DFT results

compound; case; method; remark; result
SiH₃SiH₂* dissociation to SiH₃* + SiH₂* on Mo₃Si(110)-Si; -; optB88-vdW//rev-vdW-DF2; "not checked against measurements; an adsorbate has partly split"; reaction energy relative to isolated adsorbed species, without coadsorbate interactions -0.19 eV
Ge-doped tetragonal Hf₀.₅Zr₀.₅O₂ (P42/nmc) with 6.25% of the cation sites substituted; polar-phase (111) in-plane lattice, ε∥ = +1%, this phase in its lowest-energy epitaxial orientation, single quasirandom Hf₁₅Zr₁₅Ge₂O₆₄ supercell; DFT (r2SCAN); "not checked against measurements; the tetragonal cell is distorted, and is tetragonal only on average"; "smallest pseudocubic lattice constant 5.052 Å; intermediate axis length of the pseudocubic unit cell 5.112 Å; longest edge of the pseudocubic cell 5.237 Å"